Q: What does DFT-PBEsol give for K2Sb2SSe3 (P1) (at 4 GPa)?
A: The m_e* is 0.26 m0.

Task: estimate the DFT-PBEsol result for kyanite (Al2SiO5) (P-1) (+3% uniaxial strain along [010]).
Answer: m_e* 0.40 m0

Task: estimate the HLE17 result for Mg2ZrPbO6 (R3).
Answer: m_e* 0.77 m0

Task: estimate the DFT (LDA) result for TiNBr (R-3m) (+1.5% biaxial strain in the (0001) plane).
Answer: m_e* 1.39 m0

Task: estimate the DFT-r2SCAN result for Pb3Sn2SSe4 (R3m) (remark: doubtful: the gap is so narrow that the bands may be inverted).
Answer: m_e* 0.11 m0

Task: estimate the sX-LDA result for Na2H2Te (C2/c) (remark: doubtful).
Answer: m_e* 0.32 m0

Task: estimate the HSE06+D3 result for alpha-CF4 (at 2 GPa).
Answer: m_e* 0.64 m0

Task: estimate the rVV10 result for C18H15BrF3NO (P1) (remark: doubtful: the cell isn't fully relaxed).
Answer: m_e* 2.16 m0